{"formula": "formation of [GeF3]⁻ from [GeF2(H2O)] and F⁻ in water with release of H2O", "xc": "PBE0-D3(BJ)/SMD//B3LYP-D4 with no outer waters", "remark": "the same calculation in ωB97M-V/SMD missed its lab check; the method's mean absolute error on like measurements is 10.0 log units", "log10 of the binding constant at 25 °C": 19.7}
{"formula": "elementary step c-(CH2CHCHCHCHCH)* → C6H6* + H* over Rh(100)", "xc": "rev-vdW-DF2", "remark": "the saddle is mainly another motion than the bond's breaking", "C-H distance in the transition state (breaking bond) [Å]": 1.22, "magnitude of the transition state's imaginary frequency (rigid slab) [cm-1]": 9, "net Bader charge on the adsorbate in the transition state [e]": -0.12, "zero-point correction to the forward barrier [eV]": -0.07}
{"formula": "Ti2AlN", "sg": "P63/mmc, no. 194", "case": "Cr_i defect", "xc": "DFT-r2SCAN", "remark": "not checked against measurements", "solution energy (against bulk Cr) [eV]": 3.11}
{"formula": "short-circuited capacitor of wurtzite Al0.67Sc0.33N (0001) between a Pt(111) bottom electrode and a Pd(111) top electrode", "case": "8 cation planes thick, ordered alloy with zigzag chains of the rarer cation, fcc Pt and fcc Pd strained to fit the film, abrupt single-domain model, polarized away from the top interface, planes counted from the interface that the polarization points away from", "xc": "r2SCAN+rVV10", "remark": "not checked against measurements", "mean cation Bader charge in cation plane 1 [e]": 2.22, "mean cation Bader charge in cation plane 2 [e]": 2.23, "mean cation Bader charge in cation plane 3 [e]": 2.23, "mean cation Bader charge in cation plane 4 [e]": 2.23, "mean cation Bader charge in cation plane 5 [e]": 2.23, "mean cation Bader charge in cation plane 6 [e]": 2.23}